First-principles data

formula, space group, case, theory, remark, result
Ga2Sn4BiAs, I-4, -, PBEsol, -, formation energy from the elements 0.0 eV per atom
tetragonal Co6BaAs4, I4/mmm, "(101)-oriented surface, 7.4 Å film", SevenNet-0 (machine-learned potential), -, E_surf 1.1 J m-2
hexagonal Al3ZnNb2, P63/mmc, -, r²SCAN, -, a 5.132 Å; unit-cell edge length c 8.115 Å
tetragonal Ga5Mn2Ti, I4/mmm, "(100)-oriented surface, 5.7 Å film", vdW-DF-C09, -, net magnetization 0.7 μB/atom
orthorhombic NiLa2Sb, Pnma, "(010)-oriented surface, 4.5 Å film", PBEsol, -, E_surf 1.1 J m-2
monoclinic ordered MoS1.25Se0.25Te0.5, Pm, "neutral sulfur monovacancy (site 3 of 5), 24-atom cell", r²SCAN+D3(BJ), doubtful, total spin magnetic moment of the cell 0.125 μ_B; maximum site-projected spin moment 0.097 μ_B
tetragonal germanium disulphide (GeS2), I-42d, "iridium-on-germanium substitution, 6.25% Ir", r²SCAN+D3(BJ)-ATM, -, total spin magnetic moment of the cell 1 μ_B; maximum site-projected spin moment 0.398 μ_B
triclinic NaH4O2I, P-1, "tellurium-on-iodine substitution, 1 in 6", r²SCAN, -, substitution energy E_sub 2.4 eV
hexagonal Nb4HfC3, P63/mmc, "nitrogen-on-carbon substitution (site 2 of 2), 5.56% N", r²SCAN+SOC, -, DOS within ~0.4 eV of E_F 0.544 states/eV per atom
trigonal NiCo2La6, P-31m, -, PET-OMat-S (machine-learned potential), -, lowest q = 0 optical phonon frequency ν_opt (minus sign if imaginary) 42.45 cm^-1
orthorhombic Ga3NiMg2, Cmcm, "(010)-oriented surface, 12.7 Å film", LDA, -, vacuum work function 4.0 eV
MgTi5N6, C2/m, "Bi substituting for Ti (site 1 of 3), 1 in 15", PBEsol, -, DOS within ~0.4 eV of E_F 0.312 states/eV per atom
cubic Ni4MnCe, F-43m, "samarium-on-cerium substitution, 1 in 4", PBEsol, -, a 6.850 Å; average distance from the impurity site to the 16 nearest atoms 2.884 Å; change in average atomic volume 0.216 %
tetragonal Cu3Ag5, P4mm, "zinc-on-copper substitution (site 1 of 3), 1 in 12", PET-OMat-S (machine-learned potential), -, substitution energy E_sub -0.4 eV
Ga2SiSe, I-42d, "S substituting for Se, 1 in 16", r²SCAN, -, a 5.670 Å; unit-cell edge length c 11.47 Å; average distance from the impurity site to the 4 nearest atoms 2.473 Å; change in average atomic volume -0.443 %
tetragonal AlPd2Zr3, P4/mmm, "tantalum-on-zirconium substitution (next to 4 Al, 4 Pd and 4 Zr), 1 in 12", r²SCAN, -, substitution energy E_sub 0.8 eV
orthorhombic ordered BaIn3.5Al0.5, C222, "mercury-on-indium substitution (site 1 of 5), 1 in 21", PBEsol, -, DOS within ~0.4 eV of E_F 0.304 states/eV per atom
monoclinic InRhLa4, C2/c, "mercury-on-indium substitution, 1 in 4", r²SCAN, -, a 9.017 Å; unit-cell edge length b 14.56 Å; unit-cell edge length c 6.275 Å; average distance from the impurity site to the 10 nearest atoms 3.481 Å; change in average atomic volume -0.585 %
BaAu2AgGa, I-4m2, "(100) surface, 6.7 Å film", HSE06, doubtful: it includes the strain energy of another functional's geometry, E_surf 0.7 J m-2
orthorhombic AgScSe2, P212121, "(100)-oriented surface, 7.9 Å film", HISS+SOC, -, EA 3.6 eV
monoclinic ordered Mg0.5Zn0.5Ga2O4, C2/m, "neutral gallium monovacancy (6-fold site), 28-atom cell, from the pure elements", PBEsol, -, defect formation energy 8.9 eV
hexagonal potassium iododichloride (KICl2), P63/mmc, "sodium-on-potassium substitution, 1 in 8", r²SCAN, -, substitution energy E_sub 0.5 eV
orthorhombic Zn8Cu3CoMn4, Fmmm, -, PBEsol, -, mean atomic volume 13 A^3/atom
tetragonal AuGeAs2, I-42d, "silver-on-gold substitution, 1 in 8", r²SCAN, -, a 5.853 Å; unit-cell edge length c 11.09 Å; average distance from the impurity site to the 4 nearest atoms 2.542 Å; change in average atomic volume 0.116 %